{"formula": "Na2BaNiH8", "sg": "P-3m1", "xc": "r2SCAN meta-GGA", "ab-plane effective electron mass [m₀]": 0.63, "electron effective mass along the c axis [m₀]": 0.54}